Substitutional gallium on the carbon site (Ga_C) (2-fold site) in rhombohedral B₄C (1 out of 12) was studied in mBJ (remark: doubtful), where its calculated largest Eg near the Fermi energy equals 0.366 eV. Measurements on undoped B4C (icosahedral, R-3m) find a band gap of 2.0 eV.
Li2TaPO6 in R3 was studied in r2SCAN, where its calculated largest Eg near the Fermi energy equals 4.151 eV and its calculated occupied-unoccupied gap equals 4.151 eV.
The neutral silicon vacancy (V_Si) (site 2 of 5) in trigonal SnSi₅C₆ in P3m1 (supercell of 48 atoms) was studied in HSE06 (remark: doubtful: the moment doesn't fit the electron count, so bands are partly filled on this k-mesh), where its calculated largest Eg near the Fermi energy equals 0.329 eV, its calculated occupied-unoccupied gap equals 0.000 eV, its total magnetization of the cell equals 1.01 Bohr magnetons and its highest spin moment of any atom equals 0.357 Bohr magnetons.
A neutral O interstitial in CdZn2S3 in I-4m2 (30-atom cell) was studied in PBEsol, where its calculated largest Eg near the Fermi energy equals 1.432 eV and its calculated occupied-unoccupied gap equals 1.432 eV.
Substitutional lead on the indium site (Pb_In) (site 1 of 4) in triclinic In₄GaAlP₆ in P1 (1 out of 16) was studied in vdW-DF2, where its calculated largest Eg near the Fermi energy equals 0.692 eV and its calculated occupied-unoccupied gap equals 0.000 eV.
Al substituting for Sn in SnSi9 in R3m (1 in 4) was studied in B3LYP (remark: doubtful), where its calculated largest Eg near the Fermi energy equals 0.379 eV, its calculated occupied-unoccupied gap equals 0.000 eV, its total magnetization of the cell equals 0.000 Bohr magnetons and its highest spin moment of any atom equals 0.000 Bohr magnetons.
InGaZnO4 in R3m was studied in HSE06@PBE, where its calculated largest Eg near the Fermi energy equals 2.872 eV and its calculated occupied-unoccupied gap equals 2.872 eV. When InGaZnO4 (R-3m) is measured, the band gap is 3.5 eV (single crystal).
Within r2SCAN, orthorhombic PbTi₃O₈ in Cmmm is found to have a calculated largest Eg near the Fermi energy of 1.470 eV and a calculated occupied-unoccupied gap of 1.470 eV.